{"formula": "gaseous Cu(PH3)", "case": "name: (phosphine)copper", "xc": "ωB97X-D3(BJ)", "r(Cu-P) [Å]": 2.318}